We ran PBEsol on HfSi4CGe4 (space group R3m) and found that its density of states within about 0.2 eV of the Fermi energy is 0.426 states/eV per atom.